Calculated properties

r2SCAN gives rutile stannic oxide (+1.5% (110) biaxial strain, out-of-plane dimension fixed) a computed direct gap Eg,dir of 1.370 eV. Experimentally, unstrained SnO2 (rutile, P42/mnm) has a band gap of 3.6 eV (single crystal).
PBEsol gives orthorhombic CaZn₃O₄ (Amm2, no. 38) (biaxial ε∥ = +1%, (010) plane) a computed direct gap Eg,dir of 1.115 eV.
HSE06@PBE gives a two-dimensional crystal of ordered WS₀.₅Se₁.₅ a computed direct gap Eg,dir of 2.080 eV.
HSE06@PBE predicts that Na2Bi2O3Se (Imm2) has a computed direct gap Eg,dir of 2.259 eV.
TPSS predicts that rhombohedral NaCu₃O₂ (R3̄m, no. 166) has a computed direct gap Eg,dir of 1.327 eV.
GW (G0W0@PBE) gives vacancy-ordered double perovskite Cs2SnCl6 (Fm-3m) a computed direct gap Eg,dir of 5.150 eV. In experiments on Cs2SnCl6 (Fm-3m), the band gap is 3.9 eV (vacancy-ordered double perovskite).
PBE gives Bi2Ga2Al2Se9 (Pbam) a computed direct gap Eg,dir of 0.536 eV.
HSE03 gives hexagonal gallium(III) nitride a computed direct gap Eg,dir of 3.009 eV. In the lab, GaN (P63mc) shows a band gap of 3.4 eV (wurtzite, at Γ).